## SrAgPt$_{2}$Sn (space group I-4m2), on the lattice of SrMgPt2Sn
DFT-LDA results
calculated bandgap: 0.00 eV

## ordered GaP$_{0.5}$Sb$_{0.5}$ (space group P3m1), -1% uniaxial strain along [1-100]
PET-OMat-S (machine-learned potential) results
volume: 25.2 Å3/atom

## ordered In$_{0.5}$Al$_{0.5}$P (space group P-4m2), +1% biaxial strain in the (110) plane
GFN1-xTB (tight binding) results
energy difference ΔE with respect to the unstrained lattice: 1.247 meV per atom
mean in-plane stress σ$_{∥}$ (positive = tensile): 0.834 GPa

## Lu$_{3}$AgO$_{6}$ (space group P-1)
r²SCAN+rVV10 results
formation enthalpy: -3.00 eV per atom

## BaCuPF (space group P4/nmm), on the lattice of BaMnPF
HSE results
mean density of states in a window of roughly ±0.2 eV centred on E$_{F}$: 0.321 states/eV per atom

## AlB$_{2}$N$_{3}$ (space group I-4m2), +1.5% biaxial strain in the (110) plane
GGA-PBEsol results
energy difference ΔE with respect to the unstrained lattice: 5.653 meV per atom
mean in-plane stress σ$_{∥}$ (positive = tensile): 8.250 GPa

## Sc2YAlO6 (space group R-3)
PET-MAD-S 1.6+D3(BJ) (machine-learned potential) results
G$_{H}$: 85.96 GPa
VRH Young's modulus: 219.0 GPa
elastic stiffness coefficient c$_{11}$: 357.7 GPa
elastic stiffness coefficient c$_{12}$: 134.4 GPa
elastic stiffness coefficient c$_{13}$: 63.72 GPa
elastic stiffness coefficient c$_{33}$: 254.1 GPa

## BeCd$_{3}$Se$_{2}$Te$_{2}$ (space group Pmm2)
HSE results
calculated bandgap: 1.56 eV